Simulation summary

Rb2NaAs (P63/mmc)
functional: r2SCAN
cell volume per atom: 35.9 A^3/atom

AlGa<sub>3</sub>In<sub>4</sub>Sb<sub>8</sub> (Cm, no. 8), Cd dopant on a Ga site (Cd<sub>Ga</sub>) (site 2 of 3), 1 of 6 replaced
functional: r2SCAN
unit-cell edge length a: 29.67 Å
b: 4.496 Å
lattice constant c: 7.784 Å
mean dopant–neighbour distance over the 4 closest atoms: 2.788 Å
change in cell volume per atom: 0.741 %

BiAlS<sub>2</sub> (P2/c, no. 13), (010) face, 10.5 Å thick film
functional: TASK
near-Fermi-level density of states (DOS, window half-width ≈ 0.2 eV): 0.091 states/eV per atom

ZnAu<sub>2</sub>PtSc<sub>4</sub> (R-3m, no. 166), (11-20) face, 9.4 Å thick film
functional: r2SCAN
calculated band gap E<sub>g</sub>: 0.00 eV

ZnCu<sub>2</sub>IrSc<sub>4</sub> (R-3m, no. 166)
functional: MACE-MPA-0 (machine-learned potential)
remark: without LO-TO splitting
top zone-centre optical mode: 203 1/cm

RbSb (P2<sub>1</sub>/c, no. 14), S dopant on a Sb site (S<sub>Sb</sub>) (8-fold site), 1 of 16 replaced
functional: PBEsol
total magnetization of the cell: 1 μB
maximum site-projected spin moment: 0.219 μB

zircon (ZrSiO<sub>4</sub>), Cr dopant on a Si site (Cr<sub>Si</sub>), 1 of 8 replaced
functional: r²SCAN+rVV10
calculated widest gap in the density of states around E<sub>F</sub>: 1.816 eV
calculated energy separation between the highest filled and lowest empty states: 1.816 eV
expt.: undoped ZrSiO4 (body-centred tetragonal, I41/amd): band gap = 6.5 eV (approximate experimental value)

alpha-GaBr<sub>2</sub>, (001) face, 15.0 Å thick film
functional: WC
remark: doubtful: it includes the strain energy of another functional's geometry
surface formation energy: 0.07 J m-2